At the DFT-HSE06 level, ZnZrPd2 [P63/mmc, No. 194] shows a lowest optical phonon frequency at Γ (imaginary shown as negative) of 67.91 cm^-1.
At the BEEF-vdW level, Rh7Ag [Fm-3m] shows a lowest optical phonon frequency at Γ (imaginary shown as negative) of 86.85 cm^-1.
According to DFT (LDA), MnFeGe [Pmmn, No. 59] has a lowest optical phonon frequency at Γ (imaginary shown as negative) of 93.19 cm^-1.
At the r²SCAN+D3(BJ) level, CS2 [P42/mnm, No. 136] (pressurized to 2 GPa) shows a lowest optical phonon frequency at Γ (imaginary shown as negative) of 80.09 cm^-1.
According to SevenNet-0 (machine-learned potential), Cs4PtO4 [C2/m] has a lowest optical phonon frequency at Γ (imaginary shown as negative) of 52.19 cm^-1.
According to PET-OMAD-S (machine-learned potential), TiMoRuIr5 [Pmm2, No. 25] has a lowest optical phonon frequency at Γ (imaginary shown as negative) of 114.5 cm^-1.
At the PET-MAD-S 1.6 (machine-learned potential) level, Ba2CaMgCd2Sb2As2 [Cm, No. 8] shows a lowest optical phonon frequency at Γ (imaginary shown as negative) of 54.41 cm^-1.
At the DFT-PBEsol level, TiW2Cu [P4mm, No. 99] shows a lowest optical phonon frequency at Γ (imaginary shown as negative) of 137.9 cm^-1.
At the PET-MAD-S 1.6 (machine-learned potential) level, Hg2PoTe [P4/mmm, No. 123] (+3% [110] uniaxial strain) shows a lowest optical phonon frequency at Γ (imaginary shown as negative) of 20.38 cm^-1.
According to DFT-PBEsol, ordered HfRhGa0.5Al0.5 [P-6m2, No. 187] has a lowest optical phonon frequency at Γ (imaginary shown as negative) of 45.70 cm^-1.
At the PET-MAD-S 1.6 (machine-learned potential) level, Ta3Hg [Pm-3n, No. 223] shows a lowest optical phonon frequency at Γ (imaginary shown as negative) of 57.55 cm^-1.
At the SevenNet-l3i5 (machine-learned potential) level, PdNiSn2 [P4mm] shows a lowest optical phonon frequency at Γ (imaginary shown as negative) of 32.69 cm^-1.
At the DFT-PBEsol level, CdGa2S2Se2 [P1, No. 1] shows a lowest optical phonon frequency at Γ (imaginary shown as negative) of 70.54 cm^-1.
According to PET-OMat-S (machine-learned potential), Ba4Pd4Li3CuZn4 [R3m] has a lowest optical phonon frequency at Γ (imaginary shown as negative) of 41.86 cm^-1.
At the PET-OMat-S (machine-learned potential) level, TaZrW2C3 [R3m, No. 160] shows a lowest optical phonon frequency at Γ (imaginary shown as negative) of 52.35 cm^-1.
At the DFT (LDA) level, Ru2CoPtNi2 [P4mm, No. 99] shows a lowest optical phonon frequency at Γ (imaginary shown as negative) of 91.89 cm^-1.
At the DFT-PBEsol level, Nb8Pt [Fmmm, No. 69] shows a lowest optical phonon frequency at Γ (imaginary shown as negative) of 107.9 cm^-1.
At the PET-OMat-S (machine-learned potential) level, CrFe5In2 [I4/mmm] shows a lowest optical phonon frequency at Γ (imaginary shown as negative) of 72.45 cm^-1.
According to PET-OMAD-S (machine-learned potential), Pd5AuSn3 [P63/mcm, No. 193] has a lowest optical phonon frequency at Γ (imaginary shown as negative) of -30.38 cm^-1.
At the PET-OMat-S (machine-learned potential) level, Hf2MnFe3 [R-3m] shows a lowest optical phonon frequency at Γ (imaginary shown as negative) of 129.7 cm^-1.
At the rVV10 level, C6F8O4 [P-1, No. 2] shows a lowest optical phonon frequency at Γ (imaginary shown as negative) of 49.65 cm^-1.
At the PET-OMAD-S (machine-learned potential) level, AgZn4As3 [R-3m] shows a lowest optical phonon frequency at Γ (imaginary shown as negative) of 22.53 cm^-1.
According to DFT-PBEsol, Mn3FePd4 [P4/mmm, No. 123] (remark: not the ground state) has a lowest optical phonon frequency at Γ (imaginary shown as negative) of 70.10 cm^-1.
At the PET-OMat-S (machine-learned potential) level, NbTa3Co7Cu [P3m1] shows a lowest optical phonon frequency at Γ (imaginary shown as negative) of -28.54 cm^-1.
At the DFT-PBEsol level, HfTi2N3 [P21/m] shows a lowest optical phonon frequency at Γ (imaginary shown as negative) of 124.2 cm^-1.
At the DFT-PBEsol level, NbWCo9Cu [R3m, No. 160] shows a lowest optical phonon frequency at Γ (imaginary shown as negative) of 111.6 cm^-1.
According to r²SCAN+D3(BJ), ordered AlTe0.5Se0.5 [P63mc, No. 186] has a lowest optical phonon frequency at Γ (imaginary shown as negative) of 18.34 cm^-1.
According to PET-OMAD-S+D3(BJ) (machine-learned potential), C4H4N8O2 [P21/c, No. 14] has a lowest optical phonon frequency at Γ (imaginary shown as negative) of 51.21 cm^-1.
According to rVV10, C12H12S4 [P21/c] (at 1 GPa) has a lowest optical phonon frequency at Γ (imaginary shown as negative) of 20.61 cm^-1.
According to SevenNet-l3i5+D3(BJ) (machine-learned potential), NaAlZr2O6 [Pmm2, No. 25] has a lowest optical phonon frequency at Γ (imaginary shown as negative) of -197.0 cm^-1.
At the MACE-MPA-0 (machine-learned potential) level, Ta5Fe [Cmmm] shows a lowest optical phonon frequency at Γ (imaginary shown as negative) of 82.61 cm^-1.
According to PET-MAD-S 1.6+D3(BJ) (machine-learned potential), ZnHg2Te3 [Cmc21, No. 36] has a lowest optical phonon frequency at Γ (imaginary shown as negative) of 23.99 cm^-1.